P4S5 in P21/m, (11-1) surface | r²SCAN+rVV10 | surface energy σ 0.17 J m⁻²